Task: estimate the r²SCAN result for Hf4Mn in I4/m.
Answer: lowest ω_opt(Γ) (< 0 if imaginary) 40.10 cm^-1